Simulation summary

Calculations on Fe$_3$NiRh$_4$ intermetallic [Pmmm, #47] with r2SCAN yield a ρ of 10 g/cm^3.
Calculations on BaRhPtBi$_2$ intermetallic [P2$_1$/m, #11] with r2SCAN+rVV10 yield a ρ of 11.1 g/cm^3.
With r2SCAN, we obtain for BaPd$_4$F$_{12}$ (barium palladium fluoride) [Im$\bar{3}$m, #229] a ρ of 4.63 g/cm^3.
Calculations on CH$_6$O$_8$P$_2$Pu [P2$_1$/c, #14] with r2SCAN+rVV10 yield a ρ of 4.32 g/cm^3.
With r2SCAN, we obtain for V$_4$WFe intermetallic [P4/mmm, #123] a ρ of 9.14 g/cm^3.
Calculations on Ni$_3$Sn intermetallic [Fm$\bar{3}$m, #225] with r2SCAN (remark: elastically unstable) yield a ρ of 9.71 g/cm^3.
With r2SCAN, we obtain for Ca$_4$NiZn intermetallic [C2/c, #15] a ρ of 2.69 g/cm^3.
Calculations on ZrNiGeAs [P4/nmm] with r2SCAN yield a ρ of 7.68 g/cm^3.
With r2SCAN, we obtain for β-PaH3 [Pm-3n] a ρ of 10.3 g/cm^3. In the lab, PaH3 (β (β-W type), Pm-3n) shows a density of 10.58 g/cm³.
With r2SCAN+rVV10, we obtain for MoTe2 [P-6m2] a ρ of 7.32 g/cm^3. As measured, MoTe2 (P63/mmc) has a density of 7.7 g/cm³.
Calculations on Ba$_2$Pd$_4$AgBi$_3$ intermetallic [P$\bar{4}$m2, #115] with r2SCAN+rVV10 yield a ρ of 9.53 g/cm^3.
Calculations on CsNa$_2$NpO$_5$ (cesium sodium neptunium oxide) [Immm, #71] with r2SCAN (remark: elastically unstable) yield a ρ of 5.59 g/cm^3.
Calculations on BaV$_2$O$_5$(SeO$_3$) [Pnma, #62] with r2SCAN yield a ρ of 4.36 g/cm^3.
With r2SCAN, we obtain for Ba$_6$Mg$_7$F$_{26}$ (barium magnesium fluoride) [Immm, #71] a ρ of 4.64 g/cm^3.
Calculations on Rb$_2$CrPu$_3$O$_{12}$ (rubidium chromium plutonium oxide) [C2/m, #12] with r2SCAN yield a ρ of 6.32 g/cm^3.
With r2SCAN, we obtain for K$_2$Ga$_2$O(BO$_3$)$_2$ [P321, #150] a ρ of 3.16 g/cm^3.
Calculations on Sr$_2$MgPt$_4$Sb$_3$ (strontium magnesium platinum antimonide) [P$\bar{4}$m2, #115] with r2SCAN yield a ρ of 9.84 g/cm^3.
With r2SCAN+U, we obtain for NiTeO$_2$ [P1, #1] a ρ of 5.45 g/cm^3 and a formation energy with SOC of -0.852 eV/atom.
Calculations on Al$_2$GeO [I$\bar{4}$2d, #122] with r2SCAN (remark: elastically unstable) yield a ρ of 3.76 g/cm^3.
Calculations on CaAlGe (calcium aluminum germanide) [Pnma, #62] with r2SCAN yield a ρ of 3.56 g/cm^3.
With r2SCAN+rVV10, we obtain for BaSnS$_3$ (barium tin sulfide) [C2/c, #15] (remark: elastically unstable) a ρ of 4.57 g/cm^3. Experimentally, BaSnS3 (monoclinic) has a density of 4.14 g/cm³ (experimental).
Calculations on Ti$_4$CoSn intermetallic [P4/mcc, #124] with r2SCAN yield a ρ of 5.97 g/cm^3.
With r2SCAN+rVV10, we obtain for In$_2$SnTe$_4$ (indium tin telluride) [I$\bar{4}$, #82] (remark: elastically unstable) a ρ of 5.77 g/cm^3.
With r2SCAN, we obtain for Zr$_3$Co$_8$In intermetallic [P3m1, #156] a ρ of 8.54 g/cm^3.